Simulation summary

Formula & Symmetry & Method & Remark & Formation energy per atom [eV per atom] \\
\hline
AlB3P2Sb2 & Cmm2 & optPBE-vdW & doubtful: it includes the strain energy of another functional's geometry & 0.18 \\
HfVSe2Te2 & P2/m & LDA & doubtful & -0.76 \\
LuSc3N2O3 & Cm & LDA & doubtful: it includes the strain energy of another functional's geometry & -2.98 \\
AgAlS2 & P-4m2 & HSE06 & - & -0.86 \\
NaNCO & R-3 & r²SCAN & - & -0.24 \\
CdCu2O3 & Pmmn & PBEsol+D3(BJ) & doubtful: it includes the strain energy of another functional's geometry & -0.71 \\
VZr2 & P6/mmm & SevenNet-0 (machine-learned potential) & - & 0.41 \\
K2PdClBr3 & Amm2 & vdW-DF3-opt1 & - & -1.45 \\